Computed values

Crystal & Symmetry & System & experiment & Theory & Remark & Result \\
\hline
Ta2MoSiN2 & Amm2 & - & - & GGA-PBE & - & a 2.877 Å; lattice constant b 9.622 Å; lattice parameter c 5.822 Å; calculated density 10.59 g cm⁻³; mean NN distance 2.133 Å; average bond length from Si to its 5 closest atoms 2.641 Å \\
orthorhombic CoNiSi$_2$ & Pmc2$_1$, no. 26 & - & - & GGA-PBE & - & V/N 12.0 Å3/atom \\
orthorhombic InGaAlSb$_3$ & Imm2, no. 44 & (010) facet, 4.4 Å film & - & PBE+D3(BJ) & - & VBM depth below vacuum 4.85 eV \\
tetragonal ordered PbZr$_{0.5}$Ti$_{0.5}$O$_3$ & I4mm, no. 107 & - & - & PBE+U & doubtful: the cell and its end members may not have kept one structure & mixing energy relative to PbTiO$_3$ and PbZrO$_3$ in the P4mm structure 0.087 meV per atom \\
Bi2Te3-type indium sesquitelluride & - & atomically thin sheet, 1 layer & - & GGA-PBE & - & electronic density of states near the Fermi level (within about 0.2 eV) 0.386 states/eV per atom \\
orthorhombic ordered Sn$_{0.5}$Si$_{0.5}$O$_2$ & C222$_1$, no. 20 & (110) facet, 15.3 Å film & - & r²SCAN & - & VBM depth below vacuum 8.67 eV \\
TiSTe & - & neutral Te-on-Ti antisite in a sheet, under +3% of biaxial strain in its plane, 36-atom cell, from the pure elements & - & AM05 & doubtful: it includes the strain energy of another functional's geometry & defect formation energy 3.84 eV \\
cubic Si$_4$GeC$_3$ & P$\bar{4}$3m, no. 215 & point defect B$_{Ge}$, 1 in 4 & - & GGA-PBEsol & - & electronic density of states near the Fermi level (within about 0.4 eV) 0.178 states/eV per atom \\
orthorhombic Co$_2$Pd & Immm, no. 71 & point defect Ni$_{Co}$, 10% Ni & - & GGA-PBEsol & - & electronic density of states near the Fermi level (within about 0.4 eV) 1.034 states/eV per atom; near-E$_F$ spin polarization -69.41 %; total spin magnetic moment of the cell 18.26 μ_B; maximum spin magnetic moment on a single atom 1.861 μ_B \\
tetragonal ordered Ba$_{0.5}$Sr$_{0.5}$HfO$_3$ & I$\bar{4}$2m, no. 121 & - & - & GGA-PBE & - & ⟨ε$_∞$⟩ 4.508; directionally averaged long-wavelength refractive index 2.123; linear birefringence (e-ray index minus o-ray index) 0.020 \\
hexagonal MoTaS$_4$ & P$\bar{6}$m2, no. 187 & point defect V$_{Mo}^{0}$, 24-atom cell & - & rev-vdW-DF2 & - & electronic density of states near the Fermi level (within about 0.4 eV) 0.690 states/eV per atom \\
rhombohedral TiSi$_4$C$_5$ & R3m, no. 160 & - & - & PET-OMat-S (machine-learned potential) & - & Hill-averaged shear modulus G$_H$ 112.8 GPa; Hill-averaged Young's modulus 283.2 GPa; single-crystal elastic constant C11 412.4 GPa; single-crystal elastic constant C12 99.08 GPa; single-crystal elastic constant C13 64.75 GPa; single-crystal elastic constant C33 451.7 GPa \\
CsCl-type thallium monoiodide & Pm$\bar{3}$m, no. 221 & (110) facet, 8.9 Å film & TlI (Cmcm): ionisation energy 5.6 eV (p-type) & HSE06@PBE & - & VBM depth below vacuum 5.92 eV \\
rutile vanadium(IV) oxide & - & (100) facet, 6.8 Å film & - & GGA-PBE & - & electronic density of states near the Fermi level (within about 0.2 eV) 0.838 states/eV per atom \\
orthorhombic In$_3$PSb$_2$ & Imm2, no. 44 & - & - & GGA-PBEsol & - & V/N 31.0 Å3/atom \\
hexagonal boron monophosphide & P$\bar{6}$m2, no. 187 & atomically thin sheet, 3 layers & - & rev-vdW-DF2 & - & mean NN distance 1.855 Å; out-of-plane distance between the outermost atoms 7.260 Å; mean interlayer spacing ⟨d⟩ 3.623 Å \\